First-principles data

GaAlN2 (R3m), (11-20) surface, 4.7 Å film
functional: HSEsol
theoretical band gap: 2.56 eV

LiSi2N3, (110) film, about 9 Å thick (on the ordered crystal's own axes), with Ag for the outermost Li
functional: WC
theoretical band gap: 1.88 eV

BaCaSi₄ (C222₁, No. 20), (110) surface plane, 19.5 Å film
functional: PBE+D3(BJ)
theoretical band gap: 0.00 eV

scheelite-type PWO (I4₁/a, No. 88), (001) surface plane, 9.0 Å film
functional: PBEsol
theoretical band gap: 3.05 eV
observed: bulk PbWO4 (scheelite, I41/a): band gap 3.9 eV